DFT results

Task: estimate the r²SCAN ΔSCF on r²SCAN+rVV10 geometries result for a surface Zn atom (bonded to 3 O, and to Cl of the adsorbate; 1.3 Å below the adsorbate-free surface's top heavy atom; one of 2 alike) beside reacted AlCl3 (split into AlCl2 (on O and Zn) and Cl (on Zn)) on hydroxylated (0001) surface of wurtzite ZnO with 5.6 bridging OH groups per nm² (0.92 nm⁻² coverage) (remark: its lab check passed, but had no case like this; the slab has an unscreened polarization field; the slab's own field lowers the top's lines by roughly 0.2 eV against the substrate's; other products may be lower).
Answer: Zn 2p3/2 core-level shift with respect to the substrate line 0.43 eV and initial-state term of ΔEB(Zn 2p3/2) relative to the substrate line 0.34 eV

Q: What does PBEsol ΔSCF on r²SCAN+rVV10 geometries give for a Zn atom (in C2H5Zn; bonded to C, and to 3 O of the surface) of the adsorbed product of the step O-H* + ZnEt2 → O-ZnEt* + C2H6 on TiN(111), with a full layer of O in the places of the next N, and H on one O in three (coverage 1.08 per nm²) (remark: not checked against measurements; an idealized termination; the product may have lower forms)?
A: The work-function-corrected Zn 2p3/2 core-level shift relative to Zn bonded to 2 C in gaseous ZnEt2 (adsorbate-free surface Φ added) is -2.58 eV.

Q: What does HSE06 ΔSCF on r²SCAN+rVV10 geometries give for a surface Zn atom (bonded to 3 S, and to Cl of the adsorbate; 0.3 Å below the adsorbate-free surface's top heavy atom) beside intact adsorbed HfCl4 on bare zinc-blende ZnS(110) (0.82 nm⁻² coverage) (remark: its lab check passed, but had no case like this)?
A: The Zn 2p3/2 core-level shift with respect to the substrate line is -0.12 eV.

Task: estimate the HSE06 ΔSCF on r²SCAN+rVV10 geometries result for a Zn atom (in CH3Zn; bonded to C, and to Ge of the surface) of reacted ZnMe2 (split into CH3Zn (on Ge) and CH3 (on Si)) on Si0.5Ge0.5(100)-(2×1), with one H on each dimer atom (coverage 0.82 per nm²) (remark: not checked against measurements; one random arrangement of the alloy; other products may be lower).
Answer: core-level Zn 2p3/2 binding-energy shift (relative to Zn bonded to 2 C in gaseous ZnMe2) -1.36 eV